First-principles data

Formula	System	Functional	Remark	Si_Ni defect formation energy (μ_Si from solid Si, μ_Ni from ferromagnetic bulk Ni) [eV]	Segregation energy ΔE$_{seg}$ referenced to a like site 4.0 Å beneath the surface (negative values favour this site) [eV]
NiSi(111) surface (Ni/Si-terminated) containing one Si_Ni defect at a depth of 0.5 Å	lattice constants ordered b < a < c	RPBE on rescaled rev-vdW-DF2 geometries	the same calculation in rev-vdW-DF2 missed its lab check on pure metals; a host atom moved far off its site	0.86	-1.41